{"compound": "PdCo2Si2", "space_group": "P4/mbm", "system": "bismuth incorporated on the silicon sublattice, substitution level 1/12", "method": "optB88-vdW", "remark": "doubtful: it includes the strain energy of another functional's geometry", "substitution energy [eV]": 3.4}
{"compound": "Rh5VTi6 (010)", "space_group": "Cmmm", "system": "19.3 Å thick", "method": "r²SCAN", "mean density of states in a window of roughly ±0.2 eV centred on E_F [states/eV per atom]": 0.735}
{"compound": "Ni3PtFe3Mn (110)", "space_group": "P4mm", "system": "5.5 Å thick", "method": "HSE", "mean density of states in a window of roughly ±0.2 eV centred on E_F [states/eV per atom]": 0.303, "spin polarization near the Fermi level [%]": -6.82, "largest local spin magnetic moment μ_spin [μ_B]": 4.313}
{"compound": "Pt4Rh3Ru2 (001)", "space_group": "C2/m", "system": "11.6 Å thick", "method": "PET-MAD-S 1.6 (machine-learned potential)", "specific surface energy [J/m2]": 1.9}